Calculated properties

Task: estimate the LDA result for YGaSi2O7 (C2, #5) (remark: doubtful).
Answer: harmonic average of the effective mass of holes over crystal directions 1.776 m0

Q: What does r2SCAN+SOC give for K2Tl3InI6 (C2, #5) (remark: doubtful)?
A: The harmonic average of the effective mass of holes over crystal directions is 0.696 m0.